crystal, functional, result
the Σ57 (227)[1-10] symmetric tilt grain boundary in CsCl-type RuAl, r²SCAN, d_min(Al-Al) 2.63 Å; nearest-neighbor Al-Ru distance (shortest) 2.36 Å; d_min(Ru-Ru) 2.52 Å
sigma-3 asymmetric tilt grain boundary (331)/(5 5 11) with tilt axis [1-10] in fcc Al, r²SCAN, d_min(Al-Al) 2.71 Å